First-principles data

Within rev-vdW-DF2, the reaction cyclo[C(C(C)(CH))CHCHCCHCH]* → CHCHC(C(C)(CH))CHCHC* on Ru(10-11) (remark: not checked against measurements) is found to have a reaction energy with each species adsorbed separately of -0.40 eV.
Within r²SCAN, a Ga atom (bonded to 5 O; to 4 O without the defect; 3.67 Å from the defect) at an O vacancy (charge 0; the missing O was bonded to 2 In and 1 Zn; nearest metals In at 1.8 Å, In at 1.9 Å, Zn at 2.0 Å, Ga at 3.0 Å and Zn at 3.4 Å) in melt-quenched amorphous InGaZnO4 (quench rate 3 K/ps) (remark: not checked against measurements; a learned potential made the glass; with the core hole its sign may differ) is found to have a Ga 1s binding energy shift in the initial-state approximation, relative to the Ga mean in the pristine film of -0.28 eV and an initial-state Ga 1s core-level binding energy shift relative to the same atom in the defect-free structure of -0.12 eV.
Within harmonic transition-state theory on rev-vdW-DF2, COOH* decomposition to CO* + OH* on an Si-terminated MnP-type RhSi(011) slab with axes labelled so that b < a < c (remark: this method missed its lab check on barriers; the saddle is mainly another motion than the bond's breaking) is found to have a log10 k_fwd (s⁻¹) at 200 °C of 4.3, a log10 k_fwd (s⁻¹) at 300 °C of 5.9, a log10 k_fwd (s⁻¹) at 400 °C of 7.0 and a log10 of the backward rate constant in site⁻¹ s⁻¹ at 300 °C and unit coverages of -3.6.
the O + Ta system (two neutral atoms in free space) (lowest-lying state found, measured from the free-atom dissociation limit) was studied in scalar-relativistic PBE0 (remark: not checked against measurements; lacks spin-orbit coupling, which matters here), where its pair potential V(r) at r = 0.8 Å equals 142.8 eV, its pair potential V(r) at r = 0.9 Å equals 79.25 eV, its pair potential V(r) at r = 1 Å equals 43.13 eV, its pair potential V(r) at r = 1.1 Å equals 21.83 eV, its pair potential V(r) at r = 1.2 Å equals 8.644 eV and its pair potential V(r) at r = 1.3 Å equals 0.577 eV.
Within r2SCAN ΔSCF on r2SCAN+rVV10 geometries, an F atom (in F4Mo; bonded to Mo) of reacted MoF6 (split into F4Mo (on Mo) and 2 × F (on Mo)) on adsorbate-free Mo (110) facet (adsorbed at an areal density of 0.89/nm²) (remark: its lab check passed, but had no case like this; other products may be lower) is found to have a F 1s BE (vs. E_F, one-point calibration to experiment) of 683.84 eV.
Within rev-vdW-DF2//r2SCAN+rVV10, the reaction Hf(NMe2)4 → Hf(NMe2)3* + NMe2* (Hf(NMe2)4 = tetrakis(dimethylamido)hafnium) at a full inhibitor layer of acetic acid (bound by AcOH → C2H3O2* + ½ H2; 7.4 per nm²) on bare (110) face of tungsten (1.48 nm² periodic slab model) (remark: not checked against measurements; from a constrained structure, not a true saddle; the inhibitors move aside, over an unknown barrier) is found to have a transition-state energy relative to the separated reactants of 6.14 eV, an energy barrier with respect to the adsorbed state of 6.64 eV and a TS energy on the inhibited surface relative to that on the uninhibited surface, each at its best site of 9.14 eV.
Within optB88-vdW//rev-vdW-DF2, splitting of chemisorbed CHCHCH into adsorbed CHCHC and a hydrogen adatom on Si-terminated WSi2(112) with the tetragonal structure (remark: the same calculation in rev-vdW-DF2 missed its lab check) is found to have an activation barrier relative to the adsorbed reactant of 0.83 eV.
Within r2SCAN+rVV10, brookite TiO2 with 1 Al for Ti and 1 V for Ti in 16 formula units (lowest arrangement found, stress-free, space group P1) (remark: not checked against measurements; the brookite cell's phonons weren't tested) is found to have an average bond length at the Ti sites of 1.937 Å, an effective coordination number (ECoN) of Ti of 5.7, an average bond length at the V sites of 1.817 Å, an effective coordination number (ECoN) of V of 4.8, an average bond length at the Al sites of 1.901 Å and an effective coordination number (ECoN) of Al of 6.